First-principles data

With r2SCAN, we obtain for the In_P point defect near the Al2O3/In-terminated InP(001) heterointerface (7.8 Å into the InP from interface 2, the lower cation-terminated (001) face of InP against Al2O3, at a site bonded to 4 In) (remark: one site in one model; one charge is only metastable; the same calculation in HSE06 missed its lab check) a transition level above valence band of InP (-1/-2) of 1.13 eV.